First-principles data

PF4Cl [P4/nmm] | DFT-LDA | volume: 13.6 Å³ per atom